First-principles data

H_i in the interfacial region of SiO2 on Si(110), site in a-SiO2 at 1.3 Å from interface no. 1, coordinated by 2 Si in the +1 state and by 1 Si in the -1 state / DFT-HSE06 (remark: one site in one model; shallow levels aren't counted; its rebonding leaves an atom further out short of a bond; its depth differs with its charge) / equilibrium charge state at EF = E_VBM of Si: 1 e / equilibrium defect charge for the Fermi level at EC of Si: -1 e
substitutional P on the Si site with added H near the Si3N4/Si(001) interface, at a depth of 9.3 Å in the Si from interface 1 / DFT-HSE06 (remark: one site in one model; shallow levels aren't counted; the passivant doesn't stay bonded at the defect; its depth differs with its charge) / equilibrium charge state at EF = E_VBM of Si: 2 e / equilibrium defect charge for the Fermi level at EC of Si: 0.00 e
oxygen vacancy near the HfSiO4/Si(001) interface, interface 1: HfSiO4/top Si(001) face, depth into amorphous HfSiO4: 7.1 Å, site coordination: 2 Hf + 1 Si / DFT-HSE06 (remark: one site in one model; shallow levels aren't counted; a nearby site is lower; a lower state of another sort isn't counted; a lower structure may be missing) / equilibrium charge state at EF = E_VBM of Si: 2 e / equilibrium defect charge for the Fermi level at EC of Si: 0.00 e
a Si vacancy with added 4 H near the interface of HfO2 on Si(001), 3.1 Å into the Si from interface 1, the upper (001) face of Si against HfO2 / DFT-HSE06 (remark: one site in one model; shallow levels aren't counted; its depth differs with its charge) / equilibrium charge state at EF = E_VBM of Si: 2 e / equilibrium defect charge for the Fermi level at EC of Si: 0.00 e
Si vacancy–H complex near the Si2N2O/Si(001) interface, at a depth of 3.5 Å in the Si from interface 1 / DFT-r2SCAN (remark: one site in one model; shallow levels aren't counted; a broken-symmetry spin state) / equilibrium charge state at EF = E_VBM of Si: 0.00 e / equilibrium defect charge for the Fermi level at EC of Si: -1 e
interstitial H near the interfaces of ZrO2 on an interfacial SiO2 layer on Si(001), 0.3 Å into amorphous SiO2 from interface 4 (lower Si(001)/SiO2 interface), bonded to 1 O at charge +1 and to 1 Si at charge -1 / DFT-r2SCAN (remark: one site in one model; shallow levels aren't counted; its depth differs with its charge) / equilibrium charge state at EF = E_VBM of Si: 1 e / equilibrium defect charge for the Fermi level at EC of Si: -1 e
Si4O5N2 on a Si(001) substrate, Si dangling bond (backed by three Si, a model of the Pb1 centre) with added S near the interface, at a depth of 1.1 Å in the Si from interface 2 / TASK (remark: one site in one model; shallow levels aren't counted; a lower structure may be missing; the passivant also bonds to other atoms) / equilibrium charge state at EF = E_VBM of Si: 1 e / equilibrium defect charge for the Fermi level at EC of Si: -1 e